DFT results

tetragonal Ba5Bi3O (1 0 1) (space group #140), outermost layer a half layer of Ba, subsurface Bi, pattern: 1 of 2 that end so, from the bulk band edges by r2SCAN+rVV10 => EA 2.07 eV
zinc-blende GeSi, substitutional Ga on the Si site (Ga_{Si}), in the growth environment that most promotes this defect by r2SCAN with HSE06 band edges => defect formation energy at mid-gap 0.00 eV